Relaxed structures from a DFT study of Na on Cd's site at the Te core of the 30° Shockley partial in CdTe (F-43m)

They can include metastable forms and reference structures, such as a clean host or a free molecule. Learned potentials proposed many of the starting structures, and made any amorphous part.

The defect in the dipole's cell (Cd287NaTe288, charge -1), relaxed in r2SCAN:
576
Lattice="24.8616 -22.7179 1.0841 23.4425 22.7179 -1.3517 0 0 18.5481" pbc="T T T"
Te 14.394 10.847 -0.661
Cd 33.183 11.87 -0.666
Te 30.523 10.885 -0.551
Cd 17.084 11.754 -0.559
Te 17.121 14.626 -0.551
Te 27.892 7.088 -0.455
Cd 22.476 7.996 -0.453
Cd 30.543 8.061 -0.529
Te 22.483 10.847 -0.489
Cd 25.155 11.8 -0.489
Te 25.175 14.64 -0.464
Cd 19.813 15.553 -0.474
Cd 27.852 15.61 -0.505
Cd 27.96 4.256 -0.357
Te 19.877 18.408 -0.391
Te 27.896 18.442 -0.42
Cd 22.575 19.371 -0.372
Cd 19.921 4.194 -0.33
Te 30.877 -0.51 -0.129
Cd 25.506 0.471 -0.134
Cd 33.484 0.517 -0.128
Cd 17.496 0.365 0.027
Te 20.353 -4.254 0.122
Cd 31.1 -3.351 0.108
Cd 23.006 -3.304 0.061
Te 36.618 -4.206 0.204
Te 17.768 -8.038 0.341
Cd 36.598 -7.096 0.321
Cd 15.055 -3.24 0.347
Cd 12.425 -7.081 0.616
Cd 39.328 -3.388 0.606
Te 9.743 -8.038 0.732
Te 12.411 -4.292 0.693
Cd 7.139 -3.287 0.853
Te 39.589 -0.506 0.907
Te 47.583 -0.501 0.854
Cd 44.94 0.466 0.915
Te 7.224 -0.458 0.976
Cd 4.595 0.497 1.09
Te 4.844 3.331 1.329
Cd 7.566 4.254 1.348
Cd 39.953 4.377 1.321
Te 7.655 7.109 1.435
Te 39.932 7.177 1.405
Cd 10.387 7.966 1.529
Cd 37.231 0.757 1.57
Te 13.133 3.198 1.574
Te 37.253 3.512 1.637
Cd 34.54 8.131 1.628
Te 34.536 10.937 1.644
Cd 13.064 11.793 1.645
Te 15.755 7.023 1.713
Cd 15.833 4.136 1.803
Te 31.905 7.116 1.787
Cd 18.431 7.951 1.8
Te 18.44 10.823 1.767
Te 26.51 10.869 1.829
Cd 21.116 11.765 1.824
Cd 29.177 11.835 1.773
Te 21.152 14.62 1.844
Te 29.187 14.663 1.806
Cd 31.939 4.297 1.87
Te 23.867 7.083 1.874
Cd 26.528 8.033 1.861
Cd 23.835 15.576 1.858
Te 23.892 18.42 1.94
Cd 26.58 19.397 1.906
Cd 13.585 0.334 1.962
Te 21.338 3.295 1.998
Te 29.318 3.293 1.969
Cd 23.981 4.245 1.998
Te 26.875 -0.49 2.192
Te 34.868 -0.501 2.203
Cd 21.528 0.468 2.192
Cd 29.518 0.468 2.174
Te 18.913 -0.531 2.32
Cd 24.398 -18.447 2.438
Te 24.381 -4.256 2.382
Te 32.494 -4.268 2.441
Cd 27.046 -3.323 2.373
Te 21.71 -19.423 2.512
Te 24.474 -15.611 2.524
Cd 27.164 -14.66 2.494
Te 27.178 -11.816 2.519
Cd 29.868 -10.889 2.532
Te 21.784 -8.031 2.539
Te 29.852 -8.037 2.492
Cd 24.454 -7.088 2.482
Cd 32.54 -7.133 2.547
Cd 35.182 -3.373 2.486
Cd 19.026 -3.343 2.473
Cd 19.178 -14.616 2.619
Te 35.243 -11.872 2.617
Cd 21.826 -10.855 2.564
Te 16.378 -4.297 2.631
Te 19.149 -11.801 2.664
Te 37.94 -8.045 2.658
Cd 16.426 -7.1 2.673
Cd 13.777 -10.856 2.848
Cd 40.641 -7.161 2.848
Te 13.76 -8.051 2.916
Te 40.695 -4.289 2.924
Cd 43.41 -3.372 3.013
Cd 11.135 -3.272 3.03
Cd 8.419 -7.075 3.058
Te 8.449 -4.26 3.15
Te 43.588 -0.52 3.223
Cd 40.979 0.512 3.232
Te 11.195 -0.471 3.333
Cd 8.586 0.534 3.265
Te 3.258 -0.479 3.4
Cd 0.614 0.477 3.451
Te 41.181 3.315 3.624
Te 8.953 3.345 3.651
Cd 38.594 8.116 3.738
Cd 11.74 4.172 3.827
Te 11.702 7.045 3.883
Te 35.907 7.212 3.936
Cd 35.859 4.419 3.97
Cd 14.408 7.938 4.026
Te 14.404 10.824 3.97
Cd 33.185 11.875 3.972
Te 19.813 7.065 4.146
Cd 30.545 8.065 4.108
Te 22.477 10.846 4.147
Te 30.526 10.888 4.086
Cd 17.089 11.75 4.081
Cd 25.151 11.8 4.148
Te 17.12 14.619 4.085
Cd 27.852 15.612 4.13
Te 17.226 3.274 4.202
Te 33.292 3.321 4.195
Te 27.894 7.09 4.181
Cd 22.486 7.997 4.187
Te 25.174 14.64 4.173
Cd 19.812 15.548 4.164
Te 19.875 18.403 4.246
Te 27.899 18.444 4.212
Te 25.338 3.295 4.327
Cd 19.888 4.215 4.264
Cd 27.979 4.26 4.289
Cd 22.571 19.366 4.265
Te 14.91 -0.505 4.481
Te 22.891 -0.489 4.524
Te 30.876 -0.508 4.508
Cd 25.532 0.466 4.51
Cd 33.484 0.517 4.509
Cd 17.531 0.468 4.605
Cd 28.396 -18.443 4.736
Te 28.421 -4.263 4.702
Cd 23.032 -3.314 4.706
Cd 31.098 -3.348 4.742
Te 25.698 -19.406 4.755
Cd 20.424 -18.434 4.836
Te 28.489 -15.598 4.812
Cd 31.195 -14.674 4.839
Cd 23.155 -14.65 4.846
Cd 25.835 -10.872 4.836
Te 25.807 -8.034 4.803
Cd 28.485 -7.107 4.802
Te 20.385 -4.281 4.792
Te 36.616 -4.207 4.841
Te 20.471 -15.608 4.93
Te 23.155 -11.817 4.879
Te 31.211 -11.818 4.857
Cd 33.916 -10.926 4.934
Te 33.913 -8.05 4.874
Cd 20.442 -7.099 4.872
Cd 15.035 -3.277 4.943
Cd 17.808 -10.859 4.995
Te 17.776 -8.047 4.988
Cd 36.594 -7.096 4.96
Te 15.129 -11.794 5.154
Cd 12.426 -7.084 5.249
Cd 39.327 -3.389 5.243
Te 12.402 -4.283 5.346
Te 9.743 -8.032 5.37
Cd 7.143 -3.286 5.476
Te 39.59 -0.507 5.545
Te 47.575 -0.505 5.492
Te 7.247 -0.453 5.588
Cd 44.933 0.465 5.553
Cd 4.612 0.502 5.719
Cd 12.518 0.309 5.831
Te 4.881 3.334 5.954
Cd 7.62 4.246 5.981
Cd 39.954 4.376 5.96
Te 39.933 7.176 6.044
Te 7.66 7.104 6.076
Cd 37.233 0.758 6.207
Te 13.035 3.176 6.166
Cd 10.39 7.95 6.226
Te 37.254 3.512 6.276
Cd 34.542 8.134 6.264
Te 34.539 10.941 6.28
Cd 13.066 11.782 6.275
Te 15.733 6.974 6.37
Te 31.906 7.118 6.424
Te 18.431 10.807 6.408
Cd 29.172 11.83 6.409
Te 29.18 14.657 6.442
Cd 15.747 4.072 6.471
Cd 31.948 4.3 6.51
Te 23.863 7.078 6.513
Cd 18.406 7.934 6.46
Cd 26.526 8.027 6.498
Te 26.505 10.863 6.465
Cd 21.109 11.754 6.465
Te 21.149 14.611 6.482
Cd 23.831 15.572 6.495
Cd 26.582 19.395 6.539
Te 21.285 3.295 6.599
Te 29.33 3.292 6.613
Cd 23.94 4.238 6.62
Te 23.893 18.416 6.576
Te 26.884 -0.494 6.841
Te 34.869 -0.499 6.84
Cd 21.52 0.467 6.821
Cd 29.526 0.466 6.817
Te 18.887 -0.486 6.915
Te 24.391 -4.261 7.032
Cd 27.056 -3.327 7.017
Te 21.701 -19.424 7.148
Cd 24.385 -18.444 7.073
Cd 27.157 -14.654 7.128
Te 29.849 -8.032 7.127
Cd 24.46 -7.093 7.125
Te 32.493 -4.263 7.075
Cd 35.181 -3.369 7.122
Cd 18.996 -3.308 7.082
Te 24.468 -15.609 7.159
Te 27.173 -11.811 7.155
Cd 21.83 -10.863 7.207
Cd 29.861 -10.882 7.167
Te 21.792 -8.039 7.191
Cd 32.537 -7.127 7.177
Cd 19.18 -14.617 7.26
Te 35.245 -11.884 7.264
Te 19.151 -11.803 7.307
Te 37.94 -8.054 7.29
Cd 16.427 -7.072 7.302
Te 16.358 -4.271 7.263
Cd 13.779 -10.846 7.483
Cd 40.64 -7.165 7.485
Te 13.764 -8.041 7.55
Te 40.694 -4.293 7.56
Cd 8.41 -7.078 7.698
Cd 43.409 -3.374 7.65
Cd 11.09 -3.217 7.662
Te 8.428 -4.265 7.785
Te 43.588 -0.522 7.863
Cd 8.65 0.43 7.902
Cd 40.981 0.512 7.87
Te 3.261 -0.48 8.021
Cd 0.616 0.476 8.08
Te 11.238 -0.488 8.15
Te 8.931 3.283 8.298
Te 41.182 3.315 8.263
Cd 38.595 8.121 8.375
Cd 11.72 4.02 8.522
Te 11.709 6.947 8.538
Cd 35.862 4.422 8.609
Te 35.908 7.215 8.573
Te 14.397 10.816 8.601
Cd 33.183 11.872 8.607
Cd 14.385 7.929 8.679
Cd 30.543 8.062 8.745
Te 30.523 10.885 8.722
Cd 17.083 11.744 8.722
Te 17.119 14.615 8.721
Te 17.2 3.229 8.803
Te 33.295 3.322 8.837
Te 19.808 7.053 8.788
Te 27.891 7.087 8.818
Cd 22.478 7.99 8.827
Te 22.475 10.84 8.785
Cd 25.148 11.796 8.785
Te 25.171 14.637 8.809
Cd 19.811 15.547 8.8
Cd 27.848 15.609 8.767
Te 25.324 3.294 8.943
Cd 19.849 4.196 8.891
Cd 27.967 4.257 8.918
Te 19.876 18.403 8.882
Te 27.893 18.441 8.85
Cd 22.573 19.368 8.9
Te 14.859 -0.545 8.986
Cd 25.517 0.465 9.145
Cd 33.487 0.518 9.149
Te 22.872 -0.484 9.158
Te 30.881 -0.51 9.15
Cd 17.447 0.38 9.24
Cd 28.392 -18.442 9.343
Te 28.427 -4.266 9.346
Cd 23.017 -3.311 9.34
Te 25.696 -19.407 9.381
Te 28.482 -15.597 9.442
Te 25.813 -8.036 9.447
Cd 28.49 -7.11 9.445
Te 20.363 -4.26 9.407
Cd 31.103 -3.351 9.384
Cd 20.426 -18.436 9.477
Cd 23.158 -14.653 9.487
Cd 31.183 -14.663 9.467
Te 23.16 -11.821 9.522
Te 31.208 -11.809 9.488
Cd 25.839 -10.874 9.479
Te 33.91 -8.033 9.506
Cd 20.433 -7.079 9.505
Te 36.617 -4.203 9.475
Te 20.474 -15.61 9.569
Cd 33.908 -10.902 9.56
Cd 17.806 -10.846 9.63
Te 17.768 -8.033 9.622
Cd 36.596 -7.091 9.589
Cd 15.048 -3.233 9.628
Te 15.128 -11.788 9.789
Cd 12.423 -7.076 9.884
Cd 39.329 -3.388 9.879
Te 9.742 -8.036 10.005
Te 12.404 -4.286 9.959
Cd 7.134 -3.284 10.119
Te 47.584 -0.503 10.128
Te 7.22 -0.455 10.227
Te 39.592 -0.507 10.182
Cd 44.941 0.466 10.19
Cd 4.59 0.496 10.353
Te 4.836 3.331 10.579
Cd 7.552 4.261 10.567
Cd 39.955 4.378 10.597
Te 7.65 7.115 10.697
Te 39.933 7.178 10.68
Cd 37.233 0.758 10.835
Cd 10.376 7.983 10.815
Te 13.122 3.192 10.887
Te 37.255 3.512 10.914
Cd 34.54 8.132 10.901
Te 34.537 10.939 10.917
Cd 13.064 11.799 10.9
Te 15.752 7.027 11.01
Te 18.439 10.826 11.047
Cd 29.174 11.831 11.046
Cd 15.817 4.137 11.115
Cd 31.939 4.297 11.146
Te 31.905 7.116 11.06
Cd 18.427 7.956 11.109
Cd 26.525 8.028 11.135
Te 26.507 10.864 11.101
Cd 21.117 11.766 11.103
Te 21.153 14.62 11.118
Te 29.18 14.658 11.078
Cd 23.835 15.577 11.132
Te 21.294 3.299 11.209
Te 29.319 3.293 11.246
Cd 23.944 4.239 11.245
Te 23.863 7.08 11.15
Te 23.893 18.42 11.213
Cd 26.581 19.398 11.178
Cd 13.636 0.335 11.313
Te 18.87 -0.499 11.546
Te 26.877 -0.491 11.474
Te 34.872 -0.5 11.479
Cd 21.496 0.474 11.458
Cd 29.52 0.468 11.452
Cd 24.398 -18.447 11.711
Te 24.384 -4.256 11.664
Te 32.497 -4.267 11.717
Cd 19.011 -3.31 11.731
Cd 27.049 -3.324 11.652
Te 21.71 -19.424 11.786
Te 24.474 -15.611 11.799
Cd 27.165 -14.66 11.769
Te 27.18 -11.816 11.796
Cd 21.828 -10.856 11.842
Cd 29.87 -10.889 11.812
Te 21.787 -8.032 11.819
Te 29.854 -8.037 11.769
Cd 24.456 -7.088 11.761
Cd 32.542 -7.132 11.824
Cd 35.185 -3.372 11.761
Cd 19.179 -14.615 11.895
Te 35.24 -11.858 11.882
Te 19.15 -11.8 11.939
Te 37.941 -8.039 11.921
Cd 16.422 -7.084 11.95
Te 16.37 -4.279 11.912
Cd 13.777 -10.85 12.121
Cd 40.643 -7.16 12.12
Te 13.758 -8.045 12.186
Te 40.696 -4.288 12.196
Cd 8.412 -7.082 12.332
Cd 43.412 -3.371 12.286
Cd 11.118 -3.294 12.305
Te 8.431 -4.268 12.42
Te 11.161 -0.494 12.543
Te 43.59 -0.519 12.498
Cd 8.56 0.532 12.533
Cd 40.981 0.513 12.506
Te 3.265 -0.479 12.671
Cd 0.621 0.476 12.723
Te 8.866 3.346 12.891
Te 41.184 3.316 12.899
Cd 38.593 8.119 13.012
Cd 11.625 4.185 13.087
Te 11.705 7.062 13.143
Cd 35.859 4.419 13.245
Te 35.907 7.213 13.21
Te 14.398 10.864 13.229
Cd 33.183 11.873 13.244
Cd 14.416 7.982 13.336
Te 17.225 3.31 13.436
Te 19.82 7.069 13.433
Cd 30.543 8.062 13.381
Te 22.484 10.851 13.422
Te 30.524 10.886 13.359
Cd 17.089 11.762 13.362
Cd 25.155 11.802 13.421
Te 17.124 14.632 13.358
Te 25.175 14.643 13.446
Cd 19.816 15.555 13.438
Cd 27.853 15.613 13.404
Te 33.291 3.321 13.471
Cd 19.856 4.203 13.499
Te 27.891 7.088 13.454
Cd 22.482 8.001 13.466
Te 19.879 18.41 13.52
Te 27.896 18.445 13.486
Cd 22.576 19.37 13.539
Te 25.314 3.299 13.58
Cd 27.959 4.257 13.555
Te 14.871 -0.464 13.834
Te 22.866 -0.476 13.789
Te 30.878 -0.508 13.785
Cd 17.501 0.54 13.836
Cd 25.51 0.471 13.778
Cd 33.485 0.517 13.785
Te 25.702 -19.407 14.025
Cd 28.402 -18.445 13.999
Te 28.423 -4.264 13.98
Cd 23.018 -3.302 13.976
Cd 31.099 -3.348 14.019
Cd 20.429 -18.435 14.112
Te 28.493 -15.601 14.084
Cd 23.157 -14.651 14.122
Cd 31.201 -14.681 14.115
Te 31.217 -11.823 14.131
Cd 25.838 -10.873 14.114
Te 33.916 -8.05 14.149
Te 25.81 -8.035 14.081
Cd 20.436 -7.082 14.141
Cd 28.488 -7.107 14.08
Te 20.371 -4.264 14.05
Te 36.618 -4.208 14.114
Te 20.474 -15.608 14.204
Te 23.158 -11.818 14.156
Cd 33.922 -10.927 14.213
Cd 36.598 -7.098 14.23
Cd 15.023 -3.237 14.219
Cd 17.807 -10.856 14.267
Te 17.774 -8.044 14.259
Te 15.127 -11.791 14.427
Cd 12.425 -7.082 14.521
Cd 39.329 -3.388 14.516
Te 9.742 -8.034 14.643
Te 12.398 -4.284 14.618
Cd 7.141 -3.287 14.752
Te 39.59 -0.506 14.818
Te 47.582 -0.502 14.766
Cd 44.939 0.466 14.827
Te 7.253 -0.457 14.872
Cd 4.619 0.498 14.995
Cd 12.334 0.329 15.056
Te 4.863 3.331 15.229
Cd 39.955 4.377 15.233
Cd 7.6 4.239 15.263
Te 39.933 7.177 15.317
Te 12.813 3.115 15.366
Te 7.666 7.098 15.351
Cd 37.233 0.758 15.484
Cd 10.403 7.941 15.497
Cd 34.54 8.133 15.537
Cd 13.068 11.791 15.549
Te 37.254 3.512 15.55
Te 15.739 7.03 15.623
Te 34.537 10.94 15.553
Te 31.904 7.117 15.697
Cd 18.373 7.966 15.725
Te 18.45 10.84 15.682
Te 26.506 10.863 15.739
Cd 21.124 11.774 15.739
Cd 29.173 11.827 15.683
Te 29.176 14.653 15.716
Cd 31.937 4.298 15.781
Te 23.866 7.079 15.787
Cd 26.526 8.027 15.772
Te 21.158 14.628 15.756
Cd 23.84 15.581 15.769
Cd 26.588 19.399 15.817
Te 21.276 3.311 15.859
Te 29.317 3.293 15.88
Na 15.634 3.975 15.895
Cd 23.927 4.236 15.886
Te 23.898 18.424 15.852
Te 26.872 -0.489 16.108
Te 34.87 -0.502 16.115
Cd 21.479 0.484 16.086
Cd 29.516 0.467 16.087
Te 18.853 -0.471 16.163
Cd 24.396 -18.446 16.349
Te 24.382 -4.254 16.301
Cd 18.984 -3.282 16.343
Cd 27.047 -3.322 16.288
Te 21.709 -19.423 16.423
Te 24.473 -15.61 16.434
Cd 27.164 -14.659 16.404
Te 27.179 -11.816 16.431
Cd 29.869 -10.889 16.444
Te 29.853 -8.037 16.403
Cd 24.455 -7.086 16.396
Te 32.495 -4.266 16.351
Cd 35.184 -3.373 16.397
Cd 19.18 -14.617 16.532
Te 35.25 -11.887 16.539
Cd 21.828 -10.856 16.479
Te 21.787 -8.032 16.458
Cd 32.541 -7.13 16.454
Te 16.354 -4.272 16.525
Te 19.151 -11.802 16.578
Te 37.941 -8.044 16.565
Cd 16.423 -7.07 16.572
Cd 13.777 -10.846 16.756
Te 13.761 -8.041 16.825
Cd 40.642 -7.159 16.759
Te 40.696 -4.287 16.834
Cd 43.411 -3.37 16.924
Cd 11.079 -3.247 16.941
Cd 8.406 -7.088 16.972
Te 8.415 -4.278 17.063
Te 43.589 -0.519 17.135
Cd 40.98 0.512 17.143
Cd 8.658 0.415 17.198
Te 3.269 -0.478 17.302
Te 11.233 -0.53 17.448
Cd 0.624 0.477 17.357
Te 41.184 3.315 17.536
Te 8.868 3.27 17.598
Cd 38.593 8.12 17.648
Cd 11.653 4.004 17.738
Te 11.721 6.941 17.809
Te 35.907 7.214 17.846
Cd 35.857 4.42 17.88
Cd 14.404 7.961 17.895
Te 19.816 7.054 18.043
Te 33.29 3.321 18.107
Te 14.901 -0.555 18.249
Te 17.35 3.159 18.225
Te 25.316 3.3 18.217
Te 22.861 -0.478 18.416
Cd 28.402 -18.447 18.634
Te 28.423 -4.265 18.615
Te 25.702 -19.407 18.661
Te 28.489 -15.602 18.72
Cd 31.193 -14.675 18.744
Cd 25.839 -10.873 18.749
Te 25.81 -8.035 18.716
Cd 28.488 -7.109 18.715
Cd 20.428 -18.436 18.75
Te 20.474 -15.61 18.842
Cd 23.158 -14.652 18.759
Te 23.159 -11.82 18.792
Te 31.214 -11.818 18.766
Cd 33.916 -10.911 18.838
Te 33.913 -8.04 18.784
Cd 20.43 -7.072 18.773
Cd 17.805 -10.85 18.902
Te 15.127 -11.79 19.062
